DFT results

Within RPA+rSE@PBEsol//r2SCAN+rVV10, AlCl3 on an a-InGaZnO4 surface with an OH density of 6.9 nm⁻² (coverage 0.86 per nm², intact) (remark: not checked against measurements; one small patch, and a learned potential made the glass; counts from the monomer, though the vapour can be largely dimers; the surface is metastable, as it has a lower form; a bond of the surface opens) is found to have an adsorption energy (negative if bound) of -2.85 eV.
H2O adsorbate on Si–H-functionalized α-cristobalite SiO2(101) (Si–H: 4.9 nm⁻²) (coverage 0.61 per nm², intact) was studied in ωB97M-V//r2SCAN+rVV10 (remark: not checked against measurements), where its adsorption energy (negative if bound) equals -0.26 eV.
HF adsorbed on Ru(0001) precovered with 5.9 N per nm² (1.02 nm² cell) was studied in r2SCAN+rVV10//rev-vdW-DF2 (remark: the same calculation in rev-vdW-DF2 missed its lab check on clean surfaces), where its adsorption energy E_ads (negative = bound) equals -0.52 eV and its ΔΔE_ads vs. clean surface (positive = weaker binding) equals -0.20 eV.
iPrOH adsorbed on 4H-SiC(0001), with one H on each top Si atom (coverage 1.02 per nm², intact) was studied in HSE06-D3//r2SCAN+rVV10 (remark: not checked against measurements), where its adsorption energy (negative if bound) equals -0.30 eV.
SiH4 adsorbate on hydroxylated monoclinic HfO2(-111) with surface densities of 2.3 nm⁻² terminal OH, 2.3 nm⁻² bridging OH and 2.3 nm⁻² H2O (coverage 0.76 per nm², intact) was studied in HSE06-D3//r2SCAN+rVV10 (remark: not checked against measurements), where its adsorption energy (negative if bound) equals -0.45 eV.
pyridine adsorbed on fluorinated wurtzite ZnO(10-10), with 11.9 F per nm² (coverage 0.75 per nm², intact) was studied in rev-vdW-DF2//r2SCAN+rVV10 (remark: not checked against measurements; the surface is metastable, as it has a lower form; a bond of the surface opens), where its adsorption energy (negative if bound) equals -1.46 eV.
Al(N(CH3)2)2(Me-amd) adsorbed on Al/Ni-terminated NiAl(110) (Me-amd: N,N'-dimethylacetamidinate) was studied in r2SCAN+rVV10//rev-vdW-DF2 (remark: the same calculation in rev-vdW-DF2 missed its lab check), where its adsorption energy E_ads (negative = bound) equals -2.55 eV and its E_form using solid Al and CH4, NH3 and H2 gases as references equals 5.22 eV.
Sn(NMe2)4 adsorbed on bare Pt(111) (coverage 0.94 per nm², intact) was studied in vdW-DF2 (remark: the same calculation in r2SCAN+rVV10 missed its lab check; partly dissociated, with a bond stretched by over 18%), where its adsorption energy (negative if bound) equals -2.93 eV.